DFT results

Formula, System, Method, Remark, Thermochemical threshold E_th(0 K) [eV]
the gas-phase dissociative electron attachment e⁻ + (COF)2 → OCFCO + F⁻, parent molecule: oxalyl fluoride, B2GP-PLYP-D3(BJ)//ωB97X-D3(BJ), not checked against measurements, 1.50
reaction SFBr(g) + e⁻ → SBr(g) + F⁻(g), -, CCSD(T)//ωB97X-D3(BJ), not checked against measurements, 0.05
gas-phase electron-impact dissociative ionization AlCl2(NSi2H6) + e⁻ → NSi2H6⁺ (rearranged) + AlCl2 + 2e⁻, -, PBE0-D3(BJ)//ωB97X-D3(BJ), not checked against measurements, 10.44
gas-phase EI fragmentation pathway GeCl(NH2)3 + e⁻ → [GeCl(NH2)2]⁺ + NH2 + 2e⁻, -, ωB97M-V//ωB97X-D3(BJ), not checked against measurements, 10.51
the gas-phase dissociative ionization e⁻ + ZnCl(NC4H8) → ZnCl⁺ + NC4H8 + 2 e⁻, ligand: pyrrolidino, ωB97M-V//ωB97X-D3(BJ), not checked against measurements, 11.66
IrF3⁺ + Cl + 2e⁻ channel in electron ionization of gaseous IrF3Cl, -, PBE0-D3(BJ)//ωB97X-D3(BJ), "not checked against measurements; includes a large, rough spin-orbit shift; a ground state's spin is unsure", 13.75
reaction Si(O)H(OH)(g) + e⁻ → Si(O)H(g) + OH⁻(g), -, CCSD(T)//ωB97X-D3(BJ), not checked against measurements, 3.66
the gas-phase dissociative ionization e⁻ + TaF3Cl2 → TaF3Cl + Cl⁺ + 2 e⁻, -, r2SCAN-D4//ωB97X-D3(BJ), not checked against measurements, 17.32
gas-phase dissociative electron attachment e⁻ + CH3C≡CH → CH2C≡CH⁻ + H, parent molecule: propyne, r2SCAN-D4//ωB97X-D3(BJ), not checked against measurements, 2.75
the gas-phase dissociative electron attachment e⁻ + ZnEtF → ZnF⁻ + C2H5, -, CCSD(T)//ωB97X-D3(BJ), not checked against measurements, 1.19
ion-pair production in the gas phase (e + SiF2Cl → SiF2⁺ + Cl⁻ + e), -, PBE0-D3(BJ)//ωB97X-D3(BJ), not checked against measurements, 9.89
gas-phase dissociative ionization e⁻ + Sb(OMe) → Sb + OCH3⁺ (rearranged) + 2 e⁻, -, CCSD(T)//ωB97X-D3(BJ), not checked against measurements, 9.59
gas-phase dissociative ionization e⁻ + Zn(NHMe) → Zn + NHMe⁺ (rearranged) + 2 e⁻, -, CCSD(T)//ωB97X-D3(BJ), not checked against measurements, 6.69
the gas-phase dissociative ionization e⁻ + SnO2 → SnO + O⁺ + 2 e⁻, -, CCSD(T)//ωB97X-D3(BJ), not checked against measurements, 15.93
gas-phase dissociative electron attachment e⁻ + Hf(NMe2)3(NEtMe) → Hf(NMe2)3⁻ + NEtMe, -, r2SCAN-D4//ωB97X-D3(BJ), not checked against measurements, 3.76
fragmentation of the vapor-phase pyridine complex BH3(C5H5N) on electron capture into H⁻ and BH2(C5H5N), py: pyridine, ωB97M-V//ωB97X-D3(BJ), not checked against measurements, 2.21
the gas-phase dissociative ionization e⁻ + MoCl4(NCMe)2 → MoCl3(NCMe)2 + Cl⁺ + 2 e⁻, NCMe: acetonitrile, B2GP-PLYP-D3(BJ)//ωB97X-D3(BJ), not checked against measurements, 15.85
ion-pair production in the gas phase (e + HfHCl → HfH⁺ + Cl⁻ + e), -, ωB97M-V//ωB97X-D3(BJ), not checked against measurements; spin-contaminated, 8.38
the gas-phase ion-pair formation e⁻ + GeF(OH)3 → Ge(OH)3⁺ + F⁻ + e⁻, -, PBE0-D3(BJ)//ωB97X-D3(BJ), not checked against measurements, 9.78
the gas-phase ion-pair formation e⁻ + RuO3 → RuO2⁺ + O⁻ + e⁻, -, r2SCAN-D4//ωB97X-D3(BJ), not checked against measurements, 13.09
process WF3(g) + e⁻ → WF2(g) + F⁺(g) + 2e⁻, -, ωB97M-V//ωB97X-D3(BJ), not checked against measurements; a ground state's spin is unsure, 22.54
gas-phase DEA channel FeI(CO)4 + e⁻ → FeI(CO)3⁻ + CO, -, PBE0-D3(BJ)//ωB97X-D3(BJ), not checked against measurements; the double hybrid and the other functionals disagree; a ground state's spin is unsure, -1.60
gas-phase dissociative electron attachment e⁻ + SnH2(OMe) → SnH(OMe) + H⁻, -, B2GP-PLYP-D3(BJ)//ωB97X-D3(BJ), not checked against measurements, 0.85
gas-phase ion-pair formation e⁻ + EtCOMe → CH3CH2C(O)CH2⁺ (rearranged) + H⁻ + e⁻, parent molecule: 2-butanone, B2GP-PLYP-D3(BJ)//ωB97X-D3(BJ), not checked against measurements, 10.08
the gas-phase ion-pair formation e⁻ + PtCp(OH) → Pt(OH)⁻ + Cp⁺ + e⁻, -, PBE0-D3(BJ)//ωB97X-D3(BJ), not checked against measurements, 9.89
gas-phase dissociative electron attachment e⁻ + AlCpH → AlCp + H⁻, -, PBE0-D3(BJ)//ωB97X-D3(BJ), not checked against measurements, 0.62
the gas-phase dissociative electron attachment e⁻ + SiCl2(OMe2) → SiCl(OMe2) + Cl⁻, -, CCSD(T)//ωB97X-D3(BJ), not checked against measurements, 0.88
gas-phase dissociative ionization e⁻ + SiF3(hfac) → SiF2(hfac)⁺ + F + 2 e⁻, hfac: hexafluoroacetylacetonato, B2GP-PLYP-D3(BJ)//ωB97X-D3(BJ), not checked against measurements, 12.42
dissociative ionization of gaseous Ru(C2H4)(CO)3 by electron impact to give Ru(CO)3 + C2H4⁺ + 2 e⁻, -, PBE0-D3(BJ)//ωB97X-D3(BJ), not checked against measurements, 11.78
SiO⁺ + Br + 2e⁻ channel in electron ionization of gaseous SiOBr, -, CCSD(T)//ωB97X-D3(BJ), not checked against measurements, 12.66
the gas-phase dissociative ionization e⁻ + FeS2 → FeS + S⁺ + 2 e⁻, -, B2GP-PLYP-D3(BJ)//ωB97X-D3(BJ), not checked against measurements; a ground state's spin is unsure, 13.08
gas-phase DEA reaction e⁻ + MnS → Mn + S⁻, -, r2SCAN-D4//ωB97X-D3(BJ), not checked against measurements, 1.64